At the PBEsol level, LaAl$_{2}$ (space group Fd$\bar{3}$m) (on the lattice of CaAl2) shows an average nearest-neighbour interatomic distance of 2.972 Å and an avg. NN distance at the La site (16 neighbors) of 3.332 Å. According to PBEsol, TiCd (space group P4/nmm) (+3% biaxial strain in the (001) plane, other dimensions held) has an average nearest-neighbour interatomic distance of 2.894 Å, a d$_{min}$(Cd–first shell) of 2.950 Å and a largest Cd–ligand distance in the first coordination shell of 3.160 Å. According to PBEsol, GaN (+1.6% biaxial strain in the (11-20) plane, other dimensions held) has an average nearest-neighbour interatomic distance of 1.963 Å, a d$_{min}$(N–first shell) of 1.963 Å and a largest N–ligand distance in the first coordination shell of 1.979 Å. At the PBEsol level, RbH (space group Fm$\bar{3}$m) (on the lattice of CsH) shows an average nearest-neighbour interatomic distance of 3.123 Å and an avg. NN distance at the Rb site (6 neighbors) of 3.123 Å. According to PBEsol, LaRu$_{2}$P$_{2}$ (space group I4/mmm) (on the lattice of LaRu2Si2) has an average nearest-neighbour interatomic distance of 2.556 Å and an avg. NN distance at the P site (4 neighbors) of 2.385 Å. At the r2SCAN level, In$_{2}$NP (space group P$\bar{4}$m2) (on the lattice of In2NAs) shows an average nearest-neighbour interatomic distance of 2.346 Å and an avg. NN distance at the P site (4 neighbors) of 2.537 Å. According to PBEsol, AlVC$_{2}$ (space group R$\bar{3}$m) (on the lattice of AlNbC2) has an average nearest-neighbour interatomic distance of 2.162 Å and an avg. NN distance at the V site (6 neighbors) of 2.145 Å. At the PBEsol level, MgSnO$_{2}$ (space group P$\bar{4}$m2) (on the lattice of MgZnO2) shows an average nearest-neighbour interatomic distance of 1.912 Å and an avg. NN distance at the Sn site (4 neighbors) of 2.135 Å. At the PBEsol level, LaAg$_{3}$B$_{2}$ (space group P6/mmm) (on the lattice of LaRh3B2) shows an average nearest-neighbour interatomic distance of 2.367 Å and an avg. NN distance at the Ag site (4 neighbors) of 2.215 Å. At the PBEsol level, MgAl2O4 spinel (space group Fd-3m) (-3% uniaxial strain along [001], other dimensions held) shows an average nearest-neighbour interatomic distance of 1.897 Å, a d$_{min}$(O–first shell) of 1.893 Å and a largest O–ligand distance in the first coordination shell of 1.921 Å. According to PBEsol, OsS$_{2}$ (space group Pa$\bar{3}$) (on the lattice of FeS2) has an average nearest-neighbour interatomic distance of 2.136 Å and an avg. NN distance at the Os site (6 neighbors) of 2.230 Å. According to PBEsol, rock-salt ZrC (space group Fm$\bar{3}$m) (+3% biaxial strain in the (001) plane, other dimensions held) has an average nearest-neighbour interatomic distance of 2.334 Å, a d$_{min}$(C–first shell) of 2.334 Å and a largest C–ligand distance in the first coordination shell of 2.405 Å. At the PBEsol level, ordered ZnS$_{0.5}$Te$_{0.5}$ (space group R3m) (+2.25% biaxial strain in the (0001) plane, other dimensions held) shows an average nearest-neighbour interatomic distance of 2.428 Å, a d$_{min}$(S–first shell) of 2.324 Å and a largest S–ligand distance in the first coordination shell of 2.471 Å. At the PBEsol level, Y2InN3 (space group P-3m1) (on the lattice of Sc2InN3) shows an average nearest-neighbour interatomic distance of 2.253 Å and an avg. NN distance at the Y site (6 neighbors) of 2.278 Å. At the r2SCAN level, Tl3TaSe4 (space group I-43m) (on the lattice of Tl3TaS4) shows an average nearest-neighbour interatomic distance of 2.684 Å and a Se-site bond distance averaged over the first neighbor shell of 2.395 Å. At the PBEsol level, beta-HgS (space group F-43m) (on the lattice of CdS) shows an average nearest-neighbour interatomic distance of 2.526 Å and an avg. NN distance at the Hg site (4 neighbors) of 2.526 Å. At the PBEsol level, NiCuAl$_{2}$ (space group P4/mmm) (on the lattice of PtCuAl2) shows an average nearest-neighbour interatomic distance of 2.619 Å and an avg. NN distance at the Ni site (12 neighbors) of 2.707 Å. According to PBEsol, CaPd$_{2}$As$_{2}$ (space group I4/mmm) (on the lattice of CaFe2As2) has an average nearest-neighbour interatomic distance of 2.485 Å and an avg. NN distance at the Pd site (4 neighbors) of 2.417 Å. At the PBEsol level, Zr$_{2}$RuN (space group P6$_{3}$/mmc) (on the lattice of Zr2RuC) shows an average nearest-neighbour interatomic distance of 2.409 Å and an avg. NN distance at the N site (6 neighbors) of 2.287 Å. At the PBEsol level, RbLiO (space group P4/nmm) shows an average nearest-neighbour interatomic distance of 2.286 Å, an a-axis length of 3.516 Å and an avg. NN distance at the O site (4 neighbors) of 2.030 Å. At the PBEsol level, InAl$_{2}$PAs$_{2}$ (space group P3m1) (on the lattice of GaAl2PAs2) shows an average nearest-neighbour interatomic distance of 2.388 Å and an avg. NN distance at the In site (4 neighbors) of 2.520 Å. According to PBEsol, SrAg$_{2}$Ge$_{2}$ (space group I4/mmm) (on the lattice of SrAg2Si2) has an average nearest-neighbour interatomic distance of 2.649 Å and an avg. NN distance at the Ge site (5 neighbors) of 2.544 Å. At the PBEsol level, SrGaSiH (space group P3m1) (+2% biaxial strain in the (0001) plane) (remark: doubtful) shows an average nearest-neighbour interatomic distance of 2.117 Å and an ε$_{zz}$ (z normal to the (0001) plane) of -1.759 %. According to PBEsol, LuRu$_{2}$Si$_{2}$ (space group I4/mmm) (on the lattice of LaRu2Si2) has an average nearest-neighbour interatomic distance of 2.561 Å and an avg. NN distance at the Lu site (18 neighbors) of 3.282 Å.